DFT results

According to HSE12s, cubic FeRh2In (110) (Fm-3m, #225) (thickness t = 8.7 Å) has an electron work function of 4.42 eV.
According to HSE06, orthorhombic Sc2TiRu3Si3 (010) (Amm2, #38) (thickness t = 11.6 Å) has an electron work function of 3.88 eV.
At the r2SCAN level, rhombohedral IrRh2CoAl4 (10-10) (R-3m, #166) (thickness t = 6.0 Å) shows an electron work function of 4.50 eV.
According to HSE06, monoclinic Ag4In5 (100) (C2/m, #12) (thickness t = 15.0 Å) has an electron work function of 4.14 eV.
According to r²SCAN+D3(BJ)-ATM, orthorhombic Ti6CO2 (001) (Pnnm, #58) (thickness t = 8.9 Å) has an electron work function of 3.13 eV.
At the r2SCAN level, a thin (10-10)-oriented layer of Mn2Fe3Al4 (around 14 Å in thickness, indices relative to the ordered structure's axes) (remark: doubtful) shows an electron work function of 4.04 eV.
At the rMS-RPBEl level, cubic TiW2Mn (110) (F-43m, #216) (thickness t = 8.6 Å) shows an electron work function of 4.59 eV.
According to LDA, tetragonal PtPd4Cu4 (110) (I4/mmm, #139) (thickness t = 11.4 Å) has an electron work function of 5.25 eV.